Computed values

## Ta₄C₂SiGe (P-6m2)
DFT-r2SCAN results
cell parameter a: 3.241 angstrom
unit cell dimension c: 12.25 angstrom
ρ_calc: 12.64 g/cm3
mean nearest-neighbour (NN) spacing: 2.319 angstrom

## CsCl-type AlRu, (110) plane strained biaxially by -1%
DFT-PBEsol results
dimensionless electron–phonon coupling λel-ph: 0.353
electronic MFP λe (T = 300 K): 9.284 nm